Computed values

ordered Ga0.25Al0.75P (No. 215), Co_Ga center, atomically ordered alloy by r2SCAN meta-GGA (remark: this charge state isn't settled) → nearest-neighbor Co-P distance (charge state 0) 2.26 Å, off-center distance of the Co dopant, charge state 0 0.00 Å